* CoSi2 (Fm-3m), Ar trapped at a vacancy of Si, Ar next to 4 Co and 6 Si, including the vacancy's formation, Ar taken from Ar gas, removed Si referred to the pure element: RPBE on rescaled r2SCAN geometries (remark: not checked against measurements) solution energy without ZPE correction 7.56 eV, energy of solution corrected for zero-point vibrations using r2SCAN frequencies 7.59 eV
* TiSi (Pnma, No. 62), Ta on the Ti site (Ta_Ti), rich limits from the elemental reference phases or the onset of spontaneous vacancy formation, neglecting secondary compound phases: RPBE on r2SCAN geometries (remark: not checked against measurements) dissolution energy of Ta from bulk Ta (Ti-rich) 0.49 eV, dissolution energy of Ta from bulk Ta (Si-rich) -0.99 eV